DFT results

SevenNet-l3i5 (machine-learned potential) gives AgNi (P4/mmm) a bulk modulus of 133 GPa.